First-principles data

reaction Ti(CH3CH(CH3)O)4* → Ti(CH3CH(CH3)O)3(CH3C(CH3)O)* + H* on Si-terminated C54-TiSi2(111) precovered with 13.2 H per nm², 1.82 nm² cell by harmonic transition-state theory on optB88-vdW//rev-vdW-DF2 (remark: the same calculation in rev-vdW-DF2 missed its lab check on clean surfaces' barriers; the layer has a lower arrangement that the search missed; the surface itself rearranges; the layer rearranges into a higher form than its reference, and a lower one may exist; the search may have missed a lower arrangement of the layer; may include a further rebuilding of the surface; may be too fast, as any rise to the separated fragments isn't counted) → log10(reaction probability per collision from the gas) at 300 °C, site blocking by the layer ignored -3.8
Ir (space group Fm-3m), cleavage along a (111) plane doped with Cd at Ir sites, 3.91 Cd per nm² or 1 per 4 primitive cells of the plane, neutral cell, cut between atomic planes 2.22 Å apart, with Cd on the relaxed surface after cleaving by r2SCAN → Cd Bader charge 0.56 e, shortest cadmium-iridium distance 2.831 Å, height h_Cd above the highest host surface atom 0.79 Å
bilayer of HfSSe (S-Hf-Se from the bottom) in AbC BcA stacking, sites lettered from the bottom, anions in capitals by HSE06 on r2SCAN+rVV10 geometries (remark: not checked against measurements) → valence-band maximum (VBM) at Γ vs. vacuum above the slab -6.366 eV, projected weight of the highest-energy valence band state on layer 1 from the bottom 14 %, projected weight of the highest-energy valence band state on layer 2 from the bottom 86 %, CBM at M vs. vacuum (top surface) -4.980 eV, contribution of layer 1 from the bottom to the conduction band minimum 63 %, contribution of layer 2 from the bottom to the conduction band minimum 37 %
α-cristobalite SiO2(101) surface with 4.9 single silanol groups/nm², reaction Sn-O-H* + InMe3 → Sn-O-InMe2* + CH4 (next cycle's ligand exchange; following O-H* + SnCl4 → O-SnCl3* + HCl and then O-SnCl3* + H2O → O-SnCl2(OH)* + HCl and then O-SnCl2(OH)* + H2O → O-SnCl(OH)2* + HCl and then O-SnCl(OH)2* + H2O → O-Sn(OH)3* + HCl; the grafted Sn is bonded to one O and one OH of the surface), 1.63 nm² cell by transition-state theory on rev-vdW-DF2//r2SCAN+rVV10 (remark: r2SCAN+rVV10 missed its lab check on barriers; other bonds change too; the starting surface has a lower form) → log10 of the barrier-crossing rate in s⁻¹ per vacant site from the gas phase at 100 °C and 1 Torr 4.2, log10 of the barrier-crossing rate in s⁻¹ per vacant site from the gas phase at 200 °C and 1 Torr 3.1, log10 of the barrier-crossing rate in s⁻¹ per vacant site from the gas phase at 300 °C and 1 Torr 2.5, log10 of the barrier-crossing rate in s⁻¹ per vacant site from the gas phase at 400 °C and 1 Torr 2.1, log10(kf/s⁻¹) at 100 °C starting from the adsorbed pre-reaction complex 6.3, log10(kf/s⁻¹) at 200 °C starting from the adsorbed pre-reaction complex 7.4
non-crystalline In-Zn oxide of metal composition In:Zn = 1:2, O atom (of a hydroxyl; neighbours Zn at 2.09 Å (which has 5 O), In at 2.15 Å (5 O), In at 2.16 Å (5 O); H at 0.995 Å; 0.99 Å from the defect) at interstitial H (charge -1; as a hydroxyl; nearest metals Zn at 2.2 Å, Zn at 2.5 Å, Zn at 2.6 Å, In at 2.8 Å and In at 2.9 Å) by r2SCAN (remark: such values missed their lab check; a learned potential made the glass; it may ionize in a larger cell; metals trap two of the electrons, and in HSE06 such forms are almost never as stable as charge +1) → nuclear quadrupole coupling constant C_Q of ¹⁷O -5.07 MHz, EFG tensor asymmetry 0.16
amorphous In-Ga-Zn oxide (In:Ga:Zn = 3:1:1), O atom (neighbours In at 2.12 Å (which has 5 O), In at 2.15 Å (5 O), In at 2.18 Å (6 O), In at 2.36 Å (6 O)), defect-free, quenched sample 5, 1 eV broadening, energy scale calibrated to ZnO's measured peak by r2SCAN with half a core hole (remark: such values missed their lab check; a learned potential made the glass) → E_onset (O K-edge, σ = 0.25 Mb) 531.42 eV, absorption-weighted mean photon energy ⟨E⟩ at the O K edge from 528 to 548 eV 538.40 eV, O K-edge XAS peak position (1st of 3 peaks) 533.1 eV, position of the 2nd of 3 oxygen K-edge absorption peaks 539.6 eV, energy of the 3rd of 3 absorption maxima at the oxygen K edge 546.1 eV
adsorbed-state dissociation Al(N(CH3)2)F2* → AlF2* + N(CH3)2* on RuAl(110) terminated by both Al and Ru by rev-vdW-DF2 (remark: this method missed its lab check) → activation energy from the adsorbed reactant 0.58 eV, transition-state energy relative to the gas-phase reactant -1.75 eV
O vacancy near an interface of the HfO2/SiO2/Si(110) stack, 2.0 Å into the amorphous SiO2 from interface 3, the second interface of SiO2 with HfO2, total charge +1, reaction: H in the O vacancy → the vacancy + H on a nearby anion by r2SCAN + transition-state theory with a kT/h prefactor (remark: one path at one site in one model; the products have a lower arrangement; not checked against measurements) → log10 of the ZPE-corrected reverse rate constant in s⁻¹ at 125 °C 9.8, log10 of the ZPE-corrected reverse rate constant in s⁻¹ at 400 °C 11.3